Simulation summary

Compound; Space group; System; Method; Remark; Volume [Å³/atom]
SiGe4C; P3m1, #156; -; HSEsol; -; 18
Hf3ScN; Cmcm; -; r2SCAN; -; 18
MnNi2Al3; P4/mmm, #123; -; HSE06; doubtful; 13
W3MoS2Se6; P3m1, #156; ε_biax = +1.5% in the (0001) plane; optPBE-vdW; -; 21